Computed values

| Crystal | Space group | Case | Method | Remark | Result |
|---|---|---|---|---|---|
| 2H-AlN | - | B_Al–Ga_Al, defect charge 0, Cs point symmetry | HSE06 at r²SCAN's lattice | - | average B–N bond length over 4 bonds to the defect B 1.667 Å |
| the aqueous cleavage of the Zr-O bond of Zr(OH)3-OZr(OH)3 (a cluster model of ZrO2) by acid hydrolysis with H3O⁺ | - | 2 further explicit waters, etchant at 1 mol/L, hydrolysis | ωB97M-V/SMD//B3LYP-D4 | this method missed its lab check; the metal has fewer neighbors than in many solids, so may react far more easily than its film; the metal may hold too few waters; ωB97M-V's barriers on metals are below measured ones; forms with a further bridge, which can be much lower, were left out | ΔE‡_elec(gas) contribution to ΔG‡ (25 °C) 77.9 kJ mol⁻¹; implicit solvation term in ΔG‡ (25 °C) -30.8 kJ mol⁻¹; zero-point energy contribution to the Gibbs free energy of activation at 25 °C -1.1 kJ mol⁻¹; thermal enthalpy contribution to the Gibbs free energy of activation at 25 °C -1.7 kJ mol⁻¹; entropy term (-TΔS) of the free energy barrier at 25 °C 2.3 kJ mol⁻¹ |
| tetragonal Al1 Ga1 Sb2 | P-4m2 | Si_Al center, chemically ordered alloy | DD-RSH-CAM | this method missed its lab check | q_max (stable charge states) 1 e; lower end of the stable charge-state range 0.00 e |
| a-In-Zn-O (In:Zn = 2:1) containing an O_i defect | - | at a site where it rests at charge 0 as a peroxide ion, with O bonded to In at 2.16 Å, In at 2.36 Å, In at 2.43 Å, In at 2.57 Å, and O bonded to In at 2.20 Å, In at 2.31 Å, Fermi level at the conduction band minimum, against ½O2 | HSE06 (relaxed in HSE06) | a learned potential made the glass; not checked against measurements, and a related check on crystals missed; one site in one model | formation energy in charge state -2 -0.32 eV |